a Ga dangling bond (backed by three N) near the interface of SiO2 on the polar faces of Al0.25Ga0.75N, 0.6 Å into the Al0.25Ga0.75N from interface 1, the metal face, (0001), of Al0.25Ga0.75N against SiO2, total charge 0, reaction: among the atoms of Ga-H + H2O, a step that breaks Ga-H and O-H and forms Ga-O and H-H; HISS (remark: one path at one site in one model; a more direct path may be much lower; not checked against measurements); TS energy vs. isolated neutral passivated site + H2O(g) -1.06 eV